{"compound": "(010)-oriented ZrVO₄ surface", "space_group": "P2/c", "method": "r2SCAN+U+rVV10", "valence band maximum below the vacuum level [eV]": 6.19}